DFT results

Formula	Symmetry	System	Functional	Density of states N(E) averaged over approximately EF ± 0.4 eV [states/eV per atom]
titanium monosilicide	Cmmm	Hf(Ti), 25% Hf substitution	PBEsol	0.611
Nb2GaC MAX phase	P63/mmc	B substituting for C, 1 in 8	WC	0.407
YGa2	P6/mmm	neutral Ga(Y), supercell of 24 atoms	r2SCAN	0.389
TaNb2MoAs8	Cm	Al(As) (next to 3 Nb and 2 Ta), 6.25% Al substitution	PBE	0.308